According to HSE06 hybrid DFT, a neutral Cu interstitial defect in CdSn₃Se₄ [R-3m] (supercell size: 32 atoms, reference: pure elements) (remark: doubtful: it includes the strain energy of another functional's geometry) has a formation energy of 1.05 eV.
At the mTASK level, As incorporated on the O sublattice (next to 1 Fe) in K₂NaFeO₃ [Cmme] (1 of 12 replaced) shows a net spin moment of the cell of 1 μB and a largest spin moment on one atom of 4.042 μB.
At the r²SCAN+D3(BJ)-ATM level, a neutral F interstitial in Cs5Br3I2 [C2/m] (30-atom cell, from the pure elements) (remark: doubtful: it includes the strain energy of another functional's geometry) shows a formation energy of -0.97 eV.
According to r2SCAN meta-GGA, a neutral Co vacancy (next to 8 Co) in Fe3Co5 [R-3m] (32-atom cell) has a density of states within about 0.4 eV of the Fermi level of 0.553 states/eV per atom, a spin polarisation near the Fermi level of -49.95 %, a net spin moment of the cell of 69.92 μB and a largest spin moment on one atom of 3.075 μB.
According to r²SCAN+SOC, Ba₂Sr₄MgIn [P4mm] has a density of states within about 0.4 eV of the Fermi level of 0.997 states/eV per atom.
According to rev-vdW-DF2, Al substituting for Hg in zinc-blende HgSe [F-43m] (1 in 16) has a calculated gap between filled and empty levels of 0.000 eV.
According to HISS, V₈Sn (101) [I4/mmm] (5.8 Å thick film) has a work function of 3.74 eV.
At the GGA-PBEsol level, the (010) surface of Co5CuAl6 [Cmmm] (18.2 Å film) shows a density of states within about 0.2 eV of the Fermi level of 0.572 states/eV per atom, a spin polarisation near the Fermi level of 1.26 % and a largest spin moment on one atom of 0.041 μB.
At the HSE06 hybrid DFT level, Sn incorporated on the Ge sublattice in melilite-type Ba₂MgGe₂O₇ (1 of 4 replaced) shows a calculated widest gap near the Fermi level of 4.986 eV and a calculated gap between filled and empty levels of 4.986 eV.
According to GGA-PBEsol, a neutral missing Rh atom (site 2 of 3) in La₂Rh₄AuAs₃ [P-4m2] (supercell size: 30 atoms, reference: pure elements) has a formation energy of 1.38 eV.
At the HSE06 hybrid DFT level, BiBO₃ [P2₁/c] shows a shortest distance between two atoms of 1.373 Å.
At the SevenNet-0 (machine-learned potential) level, VCr₂Co₅ [I4/mmm] shows a shear modulus (Hill average) of 51.19 GPa, a Young's modulus (Hill average) of 139.9 GPa, an elastic constant C11 of 268.8 GPa, an elastic constant C12 of 89.88 GPa, an elastic constant C13 of 162.1 GPa and an elastic constant C33 of 215.3 GPa.
At the vdW-DF2 level, InSe [Cm] shows a shear modulus (Hill average) of 10.50 GPa, a Young's modulus (Hill average) of 27.00 GPa and a Poisson's ratio (Hill average) of 0.286.
At the r²SCAN+SOC level, the (010) surface of Y6C2N [C2/m] (3.5 Å film) shows a calculated band gap of 0.00 eV.
According to MVS, ScPdCuSn (110) [F-43m] (4.5 Å thick film) has a work function of 3.93 eV.
At the r2SCAN meta-GGA level, a neutral Al-on-Au antisite defect (5-fold site) in La₂IrAu₃Al₄ [P-4m2] (30 atoms per supercell) shows a density of states within about 0.4 eV of the Fermi level of 0.515 states/eV per atom.